optB88-vdW//rev-vdW-DF2 run on layer of O adatoms on the Si-terminated C49-TiSi₂(021) surface (a < c < b setting), periodic surface cell of 1.36 square nanometres (remark: not checked against measurements) finished: average formation energy per adsorbate at a coverage of 0.7 nm⁻², relative to gas-phase O₂ = -3.84 eV, average formation energy per adsorbate at a coverage of 2.2 nm⁻², relative to gas-phase O₂ = -3.81 eV, average formation energy per adsorbate at a coverage of 3.7 nm⁻², relative to gas-phase O₂ = -3.79 eV
ωB97M-V//ωB97X-D3(BJ) run on gaseous H2NS, name: aminosulfanyl radical (remark: not checked against measurements) finished: EA_ad = 1.05 eV
r2SCAN run on amorphous InGaZnO_x (In/Ga/Zn molar ratio 10/1/1), In atom (bonded to 6 O; 3.70 Å from the defect) at interstitial H (charge -1; as H on metal; nearest metals In at 1.8 Å, In at 2.1 Å, In at 2.8 Å, In at 2.8 Å and In at 2.8 Å) (remark: such values missed their lab check, which had only other elements; a learned potential made the glass; usually not the lowest form at this charge) finished: ¹¹⁵In quadrupolar coupling constant C_Q = 185 MHz, η_Q = 0.69
B3LYP-D4/C-PCM run on second intermediate in the aqueous cleavage of the Si-N bond of Si(NH2)2-NH in the ring Si(NH2)2NH(SiH2NH) (a cluster model of silicon nitride) by H3PO4, 3 further explicit waters, etchant at 1 mol/L, associative path; at this point: adduct finished: Si-N bond distance (bond to the leaving group) = 2.067 Å, d(Si–O) of the new bond = 1.669 Å, angle between the newly bound group and the leaving group at the reaction center = 92 deg
rev-vdW-DF2 run on Ru(CF3C(O)CC(CF3)O)(hfac)(CO)2 adsorbed on Ru(0001), hfac: hexafluoroacetylacetonate finished: adsorbate net charge from Bader charge analysis = -2.53 e, work-function difference between the surface with and without the adsorbate, one adsorbate per 1.59 nm² = 0.60 eV, maximum harmonic vibrational wavenumber of the adsorbate = 3075 cm-1
rev-vdW-DF2 run on Al(C2H5)(EtCp) adsorbed on Al-terminated RuAl(100) finished: adsorbate net charge from Bader charge analysis = -1.06 e, work-function difference between the surface with and without the adsorbate, one adsorbate per 1.61 nm² = -0.07 eV, maximum harmonic vibrational wavenumber of the adsorbate = 3054 cm-1
one-shot HSE06 on r2SCAN+rVV10 orbitals and geometries run on free-standing (110) slab of tetragonal (P42/nmc) Hf₀.₅Zr₀.₅O₂ with 2 cation layers, indexed on a 3.6 × 3.6 × 5.2 Å cell, Hf and Zr in alternate planes, in-plane lattice relaxed, with areas as cut, bare, held to its symmetry (remark: not checked against measurements; the film left that phase as it relaxed, and what it became depends on the search; the k-mesh can miss a band edge) finished: mean IE of the two faces = 8.57 eV, EA (average of both surfaces) = 5.99 eV, calculated E_gap (counting any surface states) = 2.58 eV
LC-ωPBE-D3(BJ)/SMD//B3LYP-D4 with no outer waters run on the aqueous conversion of [Al(C2H3O3)(H2O)4]²⁺ (octahedral, singlet, ligand bound by 1 alcohol OH and 1 carboxyl O, protonated at coordinated alcohol O) to [Al(C2H3O3)(H2O)5]²⁺ (octahedral, singlet, ligand bound by 1 carboxyl O, protonated at alcohol O), balanced by liquid water; ligand, in any protonation state: glycolate (remark: not checked against measurements) finished: standard Gibbs energy change at 25 °C = 30.1 kJ/mol
binary-encounter-Bethe (BEB) theory on Hartree-Fock orbitals with an ωB97M-V threshold run on gaseous Zr(NH2)2, name: diamidozirconium (remark: not checked against measurements; its ionization threshold is unsure; Hartree-Fock's electronic state may differ from DFT's; a ground state's spin is unsure; spin-contaminated) finished: total electron ionization (EI) cross-section maximum = 10.9 Å², incident electron energy at maximum ionization cross section = 65 eV
rev-vdW-DF2 run on *SiClOCH₃ → *CH₃O + *SiCl on the Si-terminated (101̄2) facet of TaSi₂ (remark: this method missed its lab check) finished: activation barrier relative to the adsorbed reactant = 0.07 eV
r2SCAN with a full core hole run on indium gallium oxide (amorphous, 1 In per 1 Ga), O atom (neighbours In at 2.19 Å (which has 4 O), In at 2.20 Å (5 O), In at 2.21 Å (6 O), In at 2.24 Å (5 O); 2.76 Å from the defect) at an O vacancy (charge 0; the missing O was bonded to 2 In and 1 Ga; nearest metals Ga at 1.7 Å, In at 1.9 Å, In at 2.0 Å, Ga at 3.7 Å and In at 3.7 Å), smeared by 1 eV, energy axis anchored to the peak position measured for ZnO (remark: not checked against measurements; a learned potential made the glass; the structure isn't a minimum in HSE06) finished: O K-edge absorption intensity at the top of peak 1 of 3 (as a cross section) = 1.09 Mb, O K-edge XAS peak cross-section (peak 2 of 3) = 0.62 Mb, O K-edge XAS peak height (absolute cross section, 3rd of 3 peaks) = 0.91 Mb
r2SCAN+rVV10 run on w-GaN:Sb with Sb at 25% of cation sites, fully relaxed Ga₃₆Sb₁₂N₄₈ supercell, one special quasi-random structure finished: average AIM (Bader) charge of Ga = 1.65 e, average AIM (Bader) charge of Sb = 1.51 e, average AIM (Bader) charge of N = -1.61 e